Computed values

titanium on the hafnium site near the interface of a-HfO<sub>2</sub> on a-SiO<sub>2</sub>, 0.4 Å deep in the a-HfO<sub>2</sub> layer measured from interface 2, bonded to 7 O; r²SCAN (remark: one site in one model; a metastable level in HSE06; the glass itself may hold the carrier; includes a wider rearrangement of the stack; not converged with the cell's size; the same calculation in HSE06 missed its lab check); ε(-2/-3) − E<sub>VBM</sub>, a-HfO<sub>2</sub>: 3.74 eV
amorphous In–Nb mixed oxide, In:Nb = 5:1 in at.%; r²SCAN (remark: a learned potential made the glass; not checked against measurements); mean Bader charge per In atom: 1.95 e; mean Bader charge per Nb atom: 2.82 e; mean Bader charge per O atom: -1.26 e
low quartz (SiO<sub>2</sub>), boron interstitial; HSE; B–O nearest-neighbour bond length for charge +3: 1.50 Å; B–O nearest-neighbour bond length for charge +1: 1.30 Å; B–O nearest-neighbour bond length for charge -1: 1.30 Å; B–O nearest-neighbour bond length for charge -2: 1.43 Å
amorphous InGaZnO4 of low density (4.75 g/cm³), O atom (bonded to 1 In and 2 Ga; 3.90 Å from the defect) at interstitial H (charge -1; as H on metal; nearest metals In at 1.7 Å, Zn at 2.8 Å, Ga at 3.6 Å and Ga at 3.8 Å); HSE06 on r2SCAN geometries (remark: such values missed their lab check; a learned potential made the glass; usually not the lowest form at this charge); C_Q (e²qQ/h) of ¹⁷O: 5.64 MHz
pristine Mo(110), bis(ethylcyclopentadienyl)ruthenium adsorbed on a full inhibitor layer of trimethoxy(propyl)silane (bound by Si(nPr)(OMe)3 → SiC5H13O2* + CH2O* + ½ H2; 2.0 per nm²), cell footprint 1.54 nm², gas pressure set to 10 Pa; transition-state theory on rev-vdW-DF2//r2SCAN+rVV10 (remark: not checked against measurements; with estimated vibrations); log10 θ<sub>mol</sub>,eq (fractional, non-reactive) at 250 °C: -8.6
bare m-HfO<sub>2</sub>(-111) surface, C atom (bonded to O and 2 C) of intact adsorbed acetylacetone (enol), surface coverage 0.76 nm⁻²; PBEsol ΔSCF on r2SCAN+rVV10 geometries (remark: not checked against measurements; at best metastable, as a reacted form is lower); C 1s BE relative to C coordinated to O and 2 C in acetylacetone vapor (1.31, 1.38 and 1.49 Å from the adjacent heavy atoms): -1.05 eV
uncovered amorphous Al<sub>2</sub>O<sub>3</sub> surface, etch step HF(g) → F (on 1 Al) + H (on 1 O) (HF splitting its H-F bond, starting over Al and O), A = 1.11 nm² per surface cell; HSE06-D3(BJ)//r2SCAN+rVV10 (remark: not checked against measurements; one patch of a glass that a learned potential made); E<sub>ads</sub> before reaction (negative = bound): -0.84 eV; reaction energy ΔE<sub>r</sub> from the isolated reactants to the product: -2.52 eV
amorphous oxide with a metal composition of In:Ga:Zn = 1:4:1, O atom (bonded to 3 Ga; 3.79 Å from the defect) (the 3rd highest in coupling of 3 such) at interstitial H (charge -1; as a hydroxyl; nearest metals Ga at 2.4 Å, In at 2.4 Å, Ga at 2.6 Å, Ga at 2.7 Å and Ga at 3.3 Å); LAK on r2SCAN geometries (remark: such values missed their lab check; a learned potential made the glass; metals trap two of the electrons, and in HSE06 such forms are almost never as stable as charge +1; includes a lasting rearrangement of the glass); C_Q (e²qQ/h) of ¹⁷O: 3.45 MHz
perovskite-type SrTiO<sub>3</sub> in which lanthanum replaces 1 of the strontium atoms and aluminum replaces 1 of the titanium atoms in 4 formula units, most energetically favorable configuration examined, (110) film with +2% biaxial misfit strain, symmetry P1; r2SCAN+rVV10 (remark: not checked against measurements; for one orientation of the dopants); energy of the strained cell relative to the stress-free cell: 48.5 meV per formula unit; mean biaxial stress (negative if compressive): 6.9 GPa
HF<sub>2</sub>⁻ attack on the germanium model cluster Ge(GeH<sub>3</sub>)<sub>3</sub>-H in water with cleavage of the Ge–H bond, reactants plus 3 explicit H2O, etchant conc. 1 M, direct non-adduct route; r2SCAN-D4/SMD//B3LYP-D4 (remark: this method missed its lab check); Gibbs free energy of the reactant complex relative to the separated reactants at 25 °C: 28.0 kJ/mol; G(TS) − ΣG(isolated reactants) at 25 °C for Ge–F formation and Ge–H scission with H transfer: 122.6 kJ/mol; ΔG(separated reactants → product complex) at 25 °C: 25.8 kJ/mol
perovskite-type SrTiO<sub>3</sub> in which yttrium replaces 2 of the strontium atoms and aluminum replaces 2 of the titanium atoms in 8 formula units, SG P1, 1 SQS cell, unstressed; DD-PBE0 on r2SCAN+rVV10 geometries (remark: not checked against measurements); calculated band-gap energy: 3.79 eV
gas-phase ligand-exchange reaction In(CH<sub>3</sub>)<sub>3</sub> + Al(C<sub>2</sub>H<sub>5</sub>)<sub>3</sub> → In(C<sub>2</sub>H<sub>5</sub>)(CH<sub>3</sub>)<sub>2</sub> + Al(C<sub>2</sub>H<sub>5</sub>)<sub>2</sub>(CH<sub>3</sub>); ωB97X-D3(BJ); R_In–C (reacting bond in reactant 1): 2.15 Å; BO_Mayer(In–C) of the reacting bond in reactant 1: 1.03; In partial charge in the first reactant (Hirshfeld scheme): 0.60 e; length of the aluminum–carbon bond that reacts in the second reactant: 1.96 Å; Mayer bond order of the reacting Al-C bond in the second reactant: 1.03; charge on the aluminum centre in the second reactant by Hirshfeld partitioning: 0.57 e
a single Ir adatom on W(110); r2SCAN+rVV10; nearest-neighbour distance to W at the preferred adsorption site: 2.44 Å; adsorption height at the most stable site, measured from the clean surface's topmost atom: 1.82 Å; q<sub>Bader</sub> at the most stable adsorption site: -0.89 e; magnitude of the Hirshfeld atomic spin population N↑ − N↓ of the adatom at the minimum-energy site: 0.00 μB
dissociation of adsorbed H<sub>2</sub> into 2 adsorbed H atoms on Rh(111) at a Cl precoverage of 4.0 nm⁻², lateral cell area: 1.01 nm²; rev-vdW-DF2 (remark: this method missed its lab check on clean surfaces' barriers); forward activation barrier from the adsorbed reactant: 0.05 eV; activation barrier for the back reaction starting from separately adsorbed products: 0.37 eV; apparent activation energy relative to the gas-phase reactant: -0.29 eV; change in apparent activation energy relative to the clean surface, both measured from the gas phase: 0.16 eV
otherwise H-passivated InN(0001) slab with the 2×2 N-adatom structure, reaction NH2* + H* → NH3(g) (recombinative desorption) at an adatom and the nearest rest atom (N-H and In-NH2), lateral cell area of 1.30 nm²; r2SCAN+rVV10; zero-point energy correction to the activation energy: -0.11 eV
an isolated pair of neutral Rh and Tl atoms, lowest electronic state found, relative to the separate atoms; scalar-relativistic ωB97M-V (remark: not checked against measurements; lacks spin-orbit coupling, which matters here); E<sub>int</sub> at R = 1.8 Å: 7.223 eV; E<sub>int</sub> at R = 2 Å: 1.337 eV; E<sub>int</sub> at R = 2.2 Å: -0.920 eV; E<sub>int</sub> at R = 2.4 Å: -1.815 eV
Na atom inserted into amorphous SiO<sub>2</sub>, +1 charge state, average over supercells; r²SCAN (remark: this method missed its lab check; a learned potential made the glass); activation barrier for moving 10 Å from the ground-state site: 0.45 eV
N_O in amorphous Ga-Zn oxide (Ga:Zn = 5:1), in place of an O atom that had three Ga nearest neighbors at 1.82, 1.84 and 1.95 Å; r²SCAN (remark: a learned potential made the glass; not checked against measurements, and a related check on crystals missed; one site in one model; may include the glass's own relaxation; includes a lasting rearrangement of the glass); (+1/-1) CTL above the VBM: 1.60 eV
GaMe3 adsorbed on amorphous Si3N4 with 4.3 NH2 and 4.3 NH per nm², non-dissociative adsorption, θ = 0.86 nm⁻²; r2SCAN+rVV10 (remark: one small patch, and a learned potential made the glass; the surface is metastable, as it has a lower form); net Bader charge of the adsorbate: -0.10 e; adsorption-induced change in vacuum level, ΔE<sub>vac</sub>: 0.79 eV
wurtzite-type Al<sub>0.75</sub>Sc<sub>0.25</sub>N containing O at 6.25% of anion sites and charge-balancing cation vacancies at 2.08% of cation sites, cell relaxed to zero stress, single Al<sub>35</sub>Sc<sub>12</sub>N<sub>45</sub>O<sub>3</sub> SQS, all units switched together via the layered hexagonal phase; HSE06 on r2SCAN+rVV10 geometries (remark: not checked against measurements); ΔE<sub>sw</sub> (switching barrier): 124.5 meV per formula unit
Al-terminated Al<sub>3</sub>Ta(110) with one Ta atom 4.0 Å below the surface replaced by O, relaxed O position: off-site; rev-vdW-DF2 (remark: this method missed its lab check on pure metals); energy to replace one tantalum atom with oxygen, using gaseous H<sub>2</sub>O minus H<sub>2</sub> as the source and solid tantalum as the sink: 0.57 eV
SiClI<sub>3</sub> adsorbed on Ni-terminated δ-Ni<sub>2</sub>Si(100) (axes b < a < c); RPBE//rev-vdW-DF2 (remark: the same calculation in rev-vdW-DF2 missed its lab check; some starts fell apart, so it may be short-lived); energy of adsorption (negative = exothermic): -0.55 eV; ΔE<sub>f</sub> [HCl(g)/SiH<sub>4</sub>(g)/HI(g)/H<sub>2</sub>(g) reference]: -2.95 eV
all-amorphous ZrO<sub>2</sub>-on-SiO<sub>2</sub> stack, Zr atom (bonded to 7 O at 2.03 to 2.23 Å; 6.2 Å into the amorphous ZrO2 from the interface) in a stack; PBEsol ΔSCF on HSE06 geometries (remark: atoms' shifts narrowly missed their lab check; one small model of the interface); zirconium 3d binding energy minus its average over the interior of the amorphous ZrO<sub>2</sub> layer: -0.01 eV; Zr 3d binding-energy shift in the initial-state approximation, referenced to the mean line inside the amorphous ZrO<sub>2</sub> layer: 0.03 eV; final-state screening component of the Zr 3d XPS shift from the mean line in the bulk-like region of the amorphous ZrO<sub>2</sub>: -0.04 eV
the gas-phase dissociative ionization e⁻ + dmbd → CH3C(CH2)C(CH)CH3⁺ (rearranged) + H + 2 e⁻, parent molecule: 2,3-dimethyl-1,3-butadiene; ωB97M-V//ωB97X-D3(BJ); thermodynamic energy threshold E<sub>thr</sub> at 0 K: 10.82 eV